Simulation summary

[HSE06 hybrid DFT] SnSiO4 (F-43m): calculated band gap = 4.85 eV
[GW (G₀W₀@PBE)] T2-MgAl2C2 (P-3m1), +2.4% biaxial strain in the (0001) plane, other dimensions held: calculated band gap = 2.22 eV
[DFT (PBEsol)] ZnNiCd2F8 (Immm, orthorhombic): net magnetic moment = 0.17 μB/atom
[CHGNet 0.3.0 (machine-learned potential)] AgBiSeTe (R3m), +1.2% biaxial strain in the (11-20) plane: volume = 32.6 Å³/atom
[DFT (PBEsol)] Co4N (Pm-3m), no spin: density of states within about 0.4 eV of the Fermi level = 2.203 states/eV per atom
[DFT (PBE)] SrPbTi2O6 (I4mm, tetragonal): elastic constant C33 = 42.71 GPa, elastic constant C44 = 55.32 GPa, Poisson's ratio (Hill average) = 0.255, longitudinal speed of sound in a polycrystal = 4.538 km/s, transverse speed of sound in a polycrystal = 2.602 km/s, elastic Debye temperature = 367.4 K
[EAM (force field)] W3Re (Immm, orthorhombic), uniaxial strain ε = +0.8% along [010]: volume = 15.2 Å³/atom
[MACE-MPA-0 (machine-learned potential)] NiPd (P-6m2, hexagonal): shear modulus (Hill average) = 65.05 GPa, Young's modulus (Hill average) = 172.9 GPa, elastic constant C11 = 259.6 GPa, elastic constant C12 = 137.4 GPa, elastic constant C13 = 105.1 GPa, elastic constant C33 = 301.7 GPa
[PBE0@PBE] Ge2CO2, 2D slab, biaxial strain ε∥ = +3%: calculated band gap = 3.74 eV
[MACE-MPA-0 (machine-learned potential)] TaNbAl6 (C2, monoclinic): formation energy = -0.39 eV/atom
[DFT (PBEsol)] Cd2AsI, sheet: calculated smallest direct gap = 0.188 eV
[optB88-vdW] LiNb2O5 (Pnma, orthorhombic) (remark: doubtful: it includes the strain energy of another functional's geometry): formation energy = -2.82 eV/atom
[r2SCAN+D3(BJ)-ATM] Mo4Se5Te3 (Pm, monoclinic), biaxial ε∥ = -1.5%, (001) plane (remark: without LO-TO splitting): highest zone-center phonon frequency = 340 cm-1
[DFT (PBEsol)] WC-type molybdenum mononitride, uniaxial strain ε = -1% along [1-100]: mean transverse strain = 0.230 %
[SevenNet-0 (machine-learned potential)] V2OSeI2 (P4mm, tetragonal): lowest optical phonon at the zone centre (negative if imaginary) = -325.7 cm⁻¹
[PET-OMat-S (machine-learned potential)] SbTe2, 2D slab, in the CoTe2 lattice: lowest optical phonon at the zone centre (negative if imaginary) = 82.84 cm⁻¹